Calculated properties

Crystal	Symmetry	System	Theory	Result
orthorhombic Hf4CN2	No. 67	under biaxial strain of -0.8% in the (001) plane	PBEsol	longest distance from C to its first shell of neighbours 2.255 Å; strain normal to the (001) plane 0.649 %
orthorhombic Nb2CN	No. 74	under uniaxial strain of +0.5% in the [100] direction	PBE	longest distance from C to its first shell of neighbours 2.227 Å; mean transverse strain -0.140 %
orthorhombic HfTi3CN	No. 38	under uniaxial strain of -2% in the [100] direction	PBEsol	longest distance from C to its first shell of neighbours 2.224 Å; mean transverse strain 0.447 %
orthorhombic Ge2SiC	No. 25	6 GPa	PBEsol	longest distance from C to its first shell of neighbours 2.000 Å; change in volume -5.060 %